First-principles data

## Bi2KCs5 (P-6m2), neutral potassium-on-cesium antisite defect (K_Cs) (next to 3 Bi and 6 Cs), 32-atom cell, chemical potentials of the pure elements
r2SCAN results
defect formation energy: -0.14 eV

## Hg3Cd3SeTe5 (P3m1), neutral selenium interstitial (Se_i), 36-atom cell, chemical potentials of the pure elements
AM05 results
remark: doubtful: it includes the strain energy of another functional's geometry
defect formation energy: 1.03 eV

## CaYSe2F (P4/nmm), neutral Se vacancy (next to 1 Y), 30-atom cell, from the pure elements
mBEEF results
remark: doubtful: it includes the strain energy of another functional's geometry
defect formation energy: 2.88 eV

## ZrCdF6 (Fm-3m), neutral fluorine interstitial (F_i), 32-atom cell, chemical potentials of the pure elements
PBEsol results
defect formation energy: 1.34 eV

## FeLa2LiO6 (R-3), neutral iron-on-lithium antisite defect (Fe_Li), 40-atom cell, chemical potentials of the pure elements
HSE06 results
remark: not the ground state; doubtful: it includes the strain energy of another functional's geometry
defect formation energy: -1.34 eV

## PtFeRuNb (Pmmm), neutral ruthenium-on-niobium antisite defect (Ru_Nb), 32-atom cell, chemical potentials of the pure elements
r2SCAN results
defect formation energy: 2.11 eV

## Hf4S3Se4Te (Pm), neutral vacant sulfur site (Vac_S) (site 2 of 3), 24-atom cell, chemical potentials of the pure elements
HSE06+D3(BJ) results
remark: doubtful: it includes the strain energy of another functional's geometry
defect formation energy: 5.07 eV

## Cu3RhMg4 (P4/mmm), neutral vacant copper site (Vac_Cu) (site 1 of 3), 32-atom cell, chemical potentials of the pure elements
MACE-MPA-0 (machine-learned potential) results
defect formation energy: 0.50 eV

## ZrSnPtS6 (Cm), neutral Zr vacancy, 36-atom cell, from the pure elements
SCAN+rVV10 results
remark: doubtful: it includes the strain energy of another functional's geometry
defect formation energy: 8.41 eV

## Al3Cu2NiHfSc2 (Cm), neutral nickel-on-copper antisite defect (Ni_Cu), 27-atom cell, chemical potentials of the pure elements
r2SCAN results
defect formation energy: -0.58 eV

## MgZn6O7 (Cm), neutral O vacancy (site 2 of 7), 28-atom cell, from the pure elements
MACE-MPA-0+D3(BJ) (machine-learned potential) results
defect formation energy: 4.84 eV

## Ir7Y3B2 (C2/m), neutral vacant iridium site (Vac_Ir) (6-fold site), 36-atom cell, chemical potentials of the pure elements
PET-MAD-S 1.6 (machine-learned potential) results
defect formation energy: 2.84 eV

## Sc5As4Se (Immm), neutral vacant scandium site (Vac_Sc) (site 1 of 3), 30-atom cell, chemical potentials of the pure elements
MACE-MPA-0 (machine-learned potential) results
defect formation energy: 3.35 eV

## In4BaSb2 (C2/m), neutral vacant indium site (Vac_In) (6-fold site), 28-atom cell, chemical potentials of the pure elements
LDA results
remark: doubtful: it includes the strain energy of another functional's geometry
defect formation energy: 0.69 eV

## MoZr2B6 (P6/mmm), neutral boron interstitial (B_i), 27-atom cell, chemical potentials of the pure elements
PBEsol results
defect formation energy: 3.97 eV

## Ge8SSe6Te (P1), neutral vacant germanium site (Vac_Ge) (site 4 of 8), 32-atom cell, chemical potentials of the pure elements
vdW-DF3-opt1 results
remark: doubtful: it includes the strain energy of another functional's geometry
defect formation energy: 0.64 eV